Computed values

reaction Ti(N(CH3)2)2(C2H5)Cl* → Ti(N(CH3)2)2Cl* + C2H5* on Al-terminated γ-TiAl(110)
functional: harmonic transition-state theory on optB88-vdW//rev-vdW-DF2
remark: the same calculation in rev-vdW-DF2 missed its lab check on barriers
log10 of the rate constant of the forward reaction in s⁻¹ at 200 °C: 7.5
log10 of the rate constant of the forward reaction in s⁻¹ at 300 °C: 8.6
log10 of the rate constant of the forward reaction in s⁻¹ at 400 °C: 9.4
log₁₀(k_−1/s⁻¹), reverse step, per site with θ = 1 for each reacting adsorbate, T = 300 °C: 4.9